Calculated properties

Formula; Case; Method; Remark; Shortest bond length Zn-O [Å]; Longest bond length Zn-O [Å]
hydroxylated (0001) slab of wurtzite ZnO (bridging OH: 5.6 nm⁻²); "surface Zn atom (bonded to 4 O; 1.3 Å below the adsorbate-free surface's top heavy atom; one of 3 alike) beside intact adsorbed Mo(CO)6, coverage 0.92 per nm²"; r²SCAN+rVV10; "the slab has an unscreened polarization field; a bond of the surface opens"; 1.96; 2.02